According to hybrid DFT (HSE06), HfSiGe₂ (Amm2) (remark: doubtful: it includes the strain energy of another functional's geometry) has a formation energy per atom of 0.3 eV/atom.
According to PBEsol+DMFT, niobium aluminum nitride (Nb₃AlN₂) (P6₃/mmc) has a calculated band gap of 0.0 eV.